ordered Sn₀.₂₅Ge₀.₆₂₅Si₀.₁₂₅ (I-4, No. 82) by the study of doping limits (r2SCAN, against HSE06's band edges) → E_pin(p-type) − E_VBM -1.39 eV
ordered MgTe₀.₅Se₀.₅ (P-6m2, No. 187) by the study of doping limits (r2SCAN+rVV10, against HSE06's band edges) → E_pin(p-type) − E_VBM -0.40 eV, n-type doping limit (E_CBM − EF) -0.04 eV
Mg4Se3S (Cmmm) by the study of doping limits (r2SCAN+rVV10, against HSE06's band edges) → E_pin(p-type) − E_VBM -0.06 eV, n-type doping limit (E_CBM − EF) -0.25 eV, max(n-type doping limit below CBM, p-type doping limit above VBM) -0.06 eV
InGaAl₂N₄ (I-42m, No. 121) by the study of doping limits (r2SCAN, against HSE06's band edges) → E_pin(p-type) − E_VBM 0.12 eV, n-type doping limit (E_CBM − EF) -1.04 eV